DFT results

* amorphous InGaZnO4 of low density (5.53 g/cm³), O atom (bonded to 1 In, 1 Ga and 2 Zn; 2.78 Å from the defect) at an O vacancy holding one H (charge -1; as H on metal; the missing O was bonded to 1 Ga and 3 Zn; nearest metals Zn at 2.0 Å, Ga at 2.2 Å, Zn at 2.5 Å, Zn at 2.5 Å and Zn at 2.7 Å): r2SCAN (remark: such values missed their lab check; a learned potential made the glass; it may ionize in a larger cell; metals trap two of the electrons, and in HSE06 such forms are almost never as stable as charge +1) ¹⁷O quadrupolar coupling constant C_Q 3.76 MHz, EFG tensor asymmetry 0.73